Simulation summary

[r2SCAN] stannite Cu2HgSnTe4, Te(3d) photoemission peak, reference: NiTe2, in space group 164: XPS binding energy referenced to E_F = 573.06 eV, ΔBE = 0.44 eV, initial-state core-level shift = -0.27 eV, final-state part of the XPS binding energy shift = 0.71 eV
[HSE06] CsCl-type ScAl, Sc(2p3/2) photoemission peak: XPS binding energy referenced to E_F = 397.98 eV
[r2SCAN] NbSn2 in Fddd, Nb 3d core level, reference: niobium, in space group 229: XPS binding energy referenced to E_F = 202.92 eV, ΔBE = 0.62 eV, initial-state core-level shift = 0.73 eV, final-state part of the XPS binding energy shift = -0.10 eV
[r2SCAN] orthorhombic Fe3B in Pnma, No. 62, B(1s) photoemission peak, reference: ZrB2, in space group 191: XPS binding energy referenced to E_F = 187.43 eV, ΔBE = -0.47 eV, initial-state core-level shift = -0.08 eV, final-state part of the XPS binding energy shift = -0.39 eV
[r2SCAN] Ru3IrO8 (ruthenium iridium oxide) in Immm, No. 71, Ru(3d) photoemission peak, reference: ruthenium, in space group 194: XPS binding energy referenced to E_F = 280.65 eV, ΔBE = 0.65 eV, initial-state core-level shift = 0.64 eV, final-state part of the XPS binding energy shift = 0.01 eV
[r2SCAN] Heusler Co2MnGe, Mn(2p) photoemission peak, reference: ferromagnetic MnP, in space group 62: XPS binding energy referenced to E_F = 638.36 eV, ΔBE = -0.34 eV, initial-state core-level shift = -0.94 eV, final-state part of the XPS binding energy shift = 0.60 eV
[r2SCAN] Ni2In3 in P-3m1, Ni 2p core level, reference: NiAl, in space group 221: XPS binding energy referenced to E_F = 852.32 eV, ΔBE = -0.48 eV, initial-state core-level shift = -0.46 eV, final-state part of the XPS binding energy shift = -0.02 eV
[HSE06] C49 HfSi2 in Cmcm, No. 63, Hf(4f7/2) photoemission peak: XPS binding energy referenced to E_F = 14.67 eV
[HSE06] TmMo6S8 in R-3, Mo 3d5/2 core level: XPS binding energy referenced to E_F = 226.21 eV
[r2SCAN] Pd12Au3Sb in P4/mmm, Au 4f core level, reference: gold, in space group 225: XPS binding energy referenced to E_F = 83.37 eV, ΔBE = -0.63 eV, initial-state core-level shift = -0.56 eV, final-state part of the XPS binding energy shift = -0.07 eV
[r2SCAN] epsilon-FeSi in P213, Fe 2p core level, reference: LaFePO, in space group 129: XPS binding energy referenced to E_F = 707.00 eV, ΔBE = 0.20 eV, initial-state core-level shift = 0.19 eV, final-state part of the XPS binding energy shift = 0.02 eV
[r2SCAN] ScCo2 in Fd-3m, Sc 2p core level, reference: scandium, in space group 194: XPS binding energy referenced to E_F = 398.26 eV, ΔBE = -0.04 eV, initial-state core-level shift = -0.37 eV, final-state part of the XPS binding energy shift = 0.33 eV
[r2SCAN] Ni3PtSi4 (nickel platinum silicide) in P21/m, No. 11, Si(2p) photoemission peak, reference: silicon, in space group 227: XPS binding energy referenced to E_F = 99.54 eV, ΔBE = 0.75 eV, initial-state core-level shift = 1.12 eV, final-state part of the XPS binding energy shift = -0.38 eV
[r2SCAN] Rh2P in Fm-3m, Rh 3d core level, reference: rhodium, in space group 225: XPS binding energy referenced to E_F = 307.18 eV, ΔBE = -0.02 eV, initial-state core-level shift = -0.33 eV, final-state part of the XPS binding energy shift = 0.31 eV
[r2SCAN] cubic perovskite SrVO3, O(1s) photoemission peak, reference: IrO2, in space group 136: XPS binding energy referenced to E_F = 529.16 eV, ΔBE = -0.84 eV, initial-state core-level shift = -1.18 eV, final-state part of the XPS binding energy shift = 0.33 eV
[r2SCAN] Li2Hg8In3 intermetallic in Cmmm, No. 65, Li(1s) photoemission peak, reference: lithium, in space group 229: XPS binding energy referenced to E_F = 55.15 eV, ΔBE = 0.45 eV, initial-state core-level shift = 0.05 eV, final-state part of the XPS binding energy shift = 0.40 eV